First-principles data

Within hybrid DFT (HSE06), InGa2Al3Sb6 in P3m1 is found to have a volume of 30.1 Å³ per atom.
Within DFT-PBEsol, HfTi5N6 in P-6m2 is found to have a min. optical phonon freq. at Γ (imag. as negative) of 80.51 cm-1, a phonon resistivity ρ_ph perpendicular to c at T = 300 K of 29.12 μΩ·cm, a phonon-induced electrical resistivity in the c direction at 300 K of 9.872 μΩ·cm, a λ_e-ph of 0.398 and a mean free path l_e of conduction electrons at 300 K of 7.315 nm.
Within hybrid DFT (HSE06), Ca2Rh3As in R-3m is found to have a second-order elastic constant C33 of 221.6 GPa, a second-order elastic constant C44 of 35.98 GPa, a ν_VRH of 0.320, a v_L (polycrystal) of 5.149 km/s, a v_t (polycrystal) of 2.651 km/s and a Debye temperature from elastic constants of 340.9 K.
Al4N2PAs in Pm was studied in WC, where its density of electronic states g(E) within roughly 0.2 eV on either side of the Fermi level equals 0.082 states/eV per atom.
rock salt LaO in Fm-3m (-3% (001) biaxial strain) was studied in LAK, where its density of electronic states g(E) within roughly 0.2 eV on either side of the Fermi level equals 0.492 states/eV per atom, its mean carrier speed at the Fermi energy equals 7.198 10⁵ m/s, its E_strained − E_unstrained equals 29.58 meV per atom and its mean in-plane stress σ_∥ (positive = tensile) equals -9.764 GPa.
ZrIrAs in F-43m (in the unit cell of TiIrAs) was studied in HSE12s, where its theoretical direct band gap equals 2.346 eV.
Mg3Rh4Al in P4/mmm was studied in DFT (r2SCAN), where its formation enthalpy equals -0.68 eV per atom.
Within DFT-PBEsol, NaCd2GaSe4 in I-4 (remark: doubtful) is found to have an average ε_∞ of 6.712 and a static refractive index n(0) averaged over directions of 2.591.
TiIrGe in P-6m2 was studied in DFT (LDA) (remark: doubtful: it includes the strain energy of another functional's geometry), where its formation enthalpy equals -0.75 eV per atom.
Within DFT (r2SCAN), ordered Mg0.4Hg0.6S0.2Te0.8 in R3m (remark: without LO-TO splitting) is found to have a highest optical phonon frequency at Γ of 267 cm-1.
Within DFT (r2SCAN), Cs3LaIn2S6 in Cm (remark: without LO-TO splitting) is found to have a highest optical phonon frequency at Γ of 273 cm-1.
BeO in I4/m (+4.5% (001) biaxial strain) was studied in DFT-PBEsol, where its E_strained − E_unstrained equals 35.01 meV per atom and its mean in-plane stress σ_∥ (positive = tensile) equals 14.79 GPa.
ordered Sc0.4In0.2Al0.4N in R-3m (-3.6% (0001) biaxial strain) was studied in hybrid DFT (HSE06), where its theoretical direct band gap equals 2.531 eV.
BeCdSn2P4 in I-4 was studied in DFT-PBEsol, where its second-order elastic constant C33 equals 110.1 GPa, its second-order elastic constant C44 equals 50.22 GPa, its ν_VRH equals 0.271, its v_L (polycrystal) equals 5.211 km/s, its v_t (polycrystal) equals 2.920 km/s and its Debye temperature from elastic constants equals 344.6 K.
ordered Cd0.2Zn0.8S0.6Te0.4 in R3m (1 GPa) was studied in DFT-PBEsol, where its volume equals 23.3 Å³ per atom.
Sr6Mg3ZnCu2 in Cmmm was studied in PET-MAD-S 1.6 (machine-learned potential), where its bulk elastic modulus equals 26 GPa.